CH2CCHN* dissociating to CH2CCN* + H* on Al/Cu-terminated θ-CuAl2(101) by rev-vdW-DF2 (remark: not checked against measurements; the surface itself rearranges) → reaction energy E_rxn, non-interacting separate adsorbates 0.74 eV